Computed values

- gaseous Rh(allyl), name: (allyl)rhodium: binary-encounter-Bethe (BEB) theory on G0W0 levels//ωB97X-D3(BJ) (remark: not checked against measurements) total electron-impact ionization cross section at 8 eV 0.404 Å², total electron-impact ionization cross section at 10 eV 1.70 Å², total electron-impact ionization cross section at 12 eV 3.22 Å², total electron-impact ionization cross section at 15 eV 5.53 Å², total electron-impact ionization cross section at 20 eV 9.09 Å², total electron-impact ionization cross section at 30 eV 13.7 Å²
- amorphous Ga-Zn oxide (Ga:Zn = 1:1), O atom (bonded to 2 Ga and 1 Zn at 1.79 to 2.11 Å), defect-free, quenched sample 5: LAK on r2SCAN geometries (remark: such values missed their lab check; a learned potential made the glass) nuclear quadrupole coupling constant C_Q of ¹⁷O 5.33 MHz
- lone Na ad-atom directly on MgO(100), with no layer in between: transition-state theory on rev-vdW-DF2 with r2SCAN+rVV10's prefactor (remark: the same calculation in r2SCAN+rVV10 missed its lab check on barriers; only a scale, as the barrier is under 3 kT) adatom hop rate per path along the easy diffusion direction at 250 °C 4e+11 s⁻¹, adatom hop rate per path along the easy diffusion direction at 400 °C 7e+11 s⁻¹
- SiH3 on Si-terminated tetragonal WSi2(112) in the presence of preadsorbed oxygen (14.5 × 10¹⁴ atoms/cm²), 1.24 nm² cell: RPBE//rev-vdW-DF2 (remark: the same calculation in rev-vdW-DF2 missed its lab check on clean surfaces; the surface itself rearranges; the layer has a lower arrangement that the search missed; may include a further rebuilding of the surface) E_form using SiH4 gas and H2 gas as references 0.65 eV
- amorphous oxide of Ga and Zn in the atomic ratio 2:1, O atom (bonded to 2 Ga and 1 Zn; 3.77 Å from the defect) at interstitial H (charge -1; as a hydroxyl; nearest metals Ga at 2.5 Å, Zn at 2.5 Å, Zn at 2.5 Å, Ga at 3.0 Å and Ga at 3.0 Å): LAK on r2SCAN geometries (remark: such values missed their lab check; a learned potential made the glass; metals trap two of the electrons; includes a lasting rearrangement of the glass) nuclear quadrupole coupling constant C_Q of ¹⁷O 4.79 MHz
- cubic gallium monoarsenide, Ta(i), charge +2, spin 3/2, about Td symmetry, nucleus: Ga with 4 As at 2.44 to 2.47 Å, 6.22 Å from the atom with the most spin, mean of 12 alike: r2SCAN on HSE06 geometries N↑ − N↓ in the atom's Voronoi cell 0.002 electrons
- Ti adatom at a close-packed Rh(100) step: r2SCAN+rVV10 (remark: the program warned about an electronic state; the slab's magnetism may be an artefact) total-energy difference, adatom at the base of the step minus adatom on the terrace -0.387 eV
- clean Ge(001)-(2×1) apart from the reaction site, reaction CH2* → CH* + H* (decomposition of an adsorbed fragment; the group's H moves to a surface Ge atom that is two bonds from its site) bridging the two atoms of one dimer (Ge and Ge), 2.56 nm² cell: HSE06-D3(BJ)//r2SCAN+rVV10 (remark: not checked against measurements; the initial surface has a lower form; the surface rearranged as it relaxed) reaction energy to the product, at the best site found 0.77 eV
- gas-phase dissociation PtMe2(PMe3) → PtMe2 + PMe3: r2SCAN-D4//ωB97X-D3(BJ) (remark: not checked against measurements) bond strength (BDE, 0 K) 1.81 eV
- HfZrO4 (space group Pc), Sc on Hf's site next to a vacancy of O, polar orthorhombic phase, Hf and Zr in alternate (001) planes, charge 0, spin 1/2, on the O site with 2 Hf and 1 Zr at a mean 2.11 Å, about C1 symmetry, nucleus: O with 2 Hf at 2.09 to 2.34 Å and 2 Zr at 2.18 to 2.22 Å, 2.22 Å from the atom with the most spin: r2SCAN on HSE06 geometries (remark: the sign means little, as η is near 1) ¹⁷O quadrupolar coupling constant CQ -1.06 MHz
- amorphous InGaZnO4 of low density (5.53 g/cm³), O atom (bonded to 2 In and 1 Ga; 3.53 Å from the defect) at an O vacancy holding one H (charge -1; as H on metal; the missing O was bonded to 3 In and 1 Zn; nearest metals Zn at 2.1 Å, In at 2.3 Å, In at 2.5 Å, In at 2.5 Å and In at 2.8 Å): r2SCAN (remark: such values missed their lab check; a learned potential made the glass; it may ionize in a larger cell; metals trap two of the electrons, and in HSE06 such forms are almost never as stable as charge +1) nuclear quadrupole coupling constant C_Q of ¹⁷O 4.73 MHz, η (EFG) 0.46
- a-Ta2O5 (4.7 OH/nm²), N atom (in C8H24N4Ta; bonded to 2 C and Ta; accepting an H bond from O; one of 4 alike) of the adsorbed product of the step O-H* + Ta(NMe2)5 → O-Ta(NMe2)4* + HNMe2, coverage 0.79 per nm²: r2SCAN on r2SCAN+rVV10 geometries (remark: one small patch, and a learned potential made the glass; the surface is metastable, as it has a lower form; the product may have lower forms) N Bader charge (ground state) -1.26 e, final-state Bader charge of N, including the core-hole charge -1.19 e, ΔN_Bader of the adsorbate (core-hole state minus ground state, overestimates charge transfer) 0.16, max–min spread in initial-state N 1s chemical shifts among like atoms 0.41 eV
- Se_S adjacent to V_S in the same S plane, free-standing 2H-MoS2 single layer: r2SCAN+rVV10 (remark: not checked against measurements) q = 0 formation energy w.r.t. solid Se and α-S 3.32 eV
- α-quartz SiO2(0001) with 9.7 geminal silanols per nm², etch step (*O)2Si(OH)2 + HF(g) + MeOH(g) → (*O)2SiF(OH) + CH3OH(g) + H2O(g) (HF replacing OH, with MeOH as the proton's relay), 1.44 nm² cell: r2SCAN+rVV10 (remark: this method missed its lab check on barriers) activation energy Ea, referenced to the adsorbed state 0.64 eV, transition-state energy relative to the separated reactants -0.56 eV, reverse barrier height referenced to the adsorbed products 0.51 eV, overall barrier including desorption (largest rise from any state to a later one) 1.19 eV
- amorphous oxide of In and Zn in the atomic ratio 5:1, O atom (neighbours Zn at 1.97 Å (which has 4 O), In at 2.23 Å (5 O), In at 2.27 Å (5 O), In at 2.33 Å (6 O); 2.8 Å from the defect) at interstitial H (charge -1; as H on metal; nearest metals In at 1.7 Å, In at 1.8 Å, In at 2.7 Å, Zn at 3.4 Å and Zn at 3.6 Å): HSE06 on r2SCAN geometries (remark: such values missed their lab check; a learned potential made the glass; usually not the lowest form at this charge; the sign means little, as η is near 1) nuclear quadrupole coupling constant C_Q of ¹⁷O 1.54 MHz, η (EFG) 0.93
- t-ZrO2 (101) slab in vacuum (P42/nmc, 6 cation layers), indexed on a 3.6 × 3.6 × 5.2 Å cell, bare, doped with 1 Ca for Zr and 1 O vacancy per 45 Å² cell, dopants in the outermost cation layer: one-shot HSE06 on r2SCAN+rVV10 orbitals and geometries (remark: not checked against measurements; the k-mesh can miss a band edge) IP (surface near the dopants) 7.22 eV, IE (face away from the dopants) 7.76 eV, electron affinity of the surface near the dopants 1.86 eV, E_vac − E_CBM at the far surface 2.40 eV, calculated band-gap energy (counting any surface states) 5.4 eV
- wurtzite aluminium nitride (space group P6_3mc), Sb(N), charge +2, spin 1, about Cs symmetry, nucleus: Al with 4 N at 1.87 to 2.04 Å, 1 Sb at 2.56 Å and 3 Al at 2.57 to 2.58 Å, 2.56 Å from the atom with the most spin: PBEsol on HSE06 geometries (remark: the isotropic part lacks core polarization) isotropic hyperfine parameter a for ²⁷Al -8.49 MHz, ²⁷Al dipolar hyperfine coupling b (A∥ = a_iso + 2b) 2.48 MHz
- aqueous conversion of [Ge(C7H5O3)(OH)3(H2O)] (trigonal bipyramidal, singlet, ligand bound by 1 carboxyl O, protonated at phenolic O) to [Ge(C7H5O3)(OH)3] (tetrahedral, singlet, ligand bound by 1 carboxyl O, protonated at phenolic O), balanced by liquid water; ligand, in any protonation state: salicylate: PBE0-D3(BJ)/SMD//B3LYP-D4 with no outer waters (remark: not checked against measurements) standard-state Gibbs free energy change (25 °C) -18.8 kJ mol⁻¹
- orthorhombic titanium monosilicide (space group Pnma), Ir(Si), rich limits set by the pure elements or spontaneous vacancies, ignoring other compounds: RPBE on r2SCAN geometries (remark: not checked against measurements) Ir impurity formation energy in the Ti-rich limit, referenced to bulk Ir -0.82 eV, Ir impurity formation energy in the Si-rich limit, referenced to bulk Ir 0.66 eV
- HfO2/SiO2 on Si(110), Si dangling bond (backed by three Si, a centre of the Pb family) near the interface, 0.8 Å into the Si from interface 4, the lower (110) face of Si against SiO2, total charge 0, reaction: Si• + H2 → Si-H + H: r2SCAN+rVV10 + transition-state theory with a kT/h prefactor (remark: one path at one site in one model; the released atom ends up bonded, not free; the same calculation in HSE06 missed its lab check) log10 of the ZPE-corrected forward rate constant in s⁻¹ at 125 °C 7.2, log10 of the ZPE-corrected forward rate constant in s⁻¹ at 400 °C 9.8, zero-point-corrected log10 of the reverse reaction rate in s⁻¹ at 125 °C 8.0, zero-point-corrected log10 of the reverse reaction rate in s⁻¹ at 400 °C 10.2
- the reaction MoOCl4* → MoOCl3* + Cl* on Mo(321) precovered with 7.2 CH3 per nm², 1.11 nm² cell: harmonic transition-state theory on r2SCAN+rVV10//rev-vdW-DF2 (remark: the same calculation in rev-vdW-DF2 missed its lab check on clean surfaces' barriers; the layer rearranges into a higher form than its reference, and a lower one may exist; the saddle has no imaginary mode on a rigid slab; the search may have missed a lower arrangement of the layer; may be too fast, as any rise to the separated fragments isn't counted) log10 of the forward rate constant in s⁻¹ at 200 °C 9.8, log10 of the forward rate constant in s⁻¹ at 300 °C 10.4, log10 of the forward rate constant in s⁻¹ at 400 °C 10.8
- dissociation of Ni(CH3C(O)CHC(CH2)O)* into Ni* and CH3C(O)CHC(CH2)O* on Al-terminated Ni2Al3(10-11): RPBE//rev-vdW-DF2 (remark: this method puts whole depositions too far uphill) reaction energy with each species adsorbed separately -0.67 eV
- N diffusion along the coincidence interface of Cu(111) with N-terminated wurtzite AlN(000-1), matched at 13:9 surface cells, rotated by 13.9°, AlN strained by -2.2% and -2.2%: PBEsol (remark: the same calculation in r2SCAN missed its lab check; an idealized interface; the cell's two interfaces act on each other across the thin layer) energy change on segregation from the lowest-energy site in bulk Cu (negative if energetically favourable) -0.56 eV
- amorphous Cu50Ta50 with one Ta atom replaced by Pd, mean over sites: PBEsol on r2SCAN geometries (remark: not checked against measurements; a learned potential made the glass; only 2 sites gave a value; sites were chosen for an easy hop of the host's atom) binding energy of the solute–V_Ta pair at neighbouring sites (positive = bound) -0.16 eV, migration barrier into a neighboring Ta vacancy 0.63 eV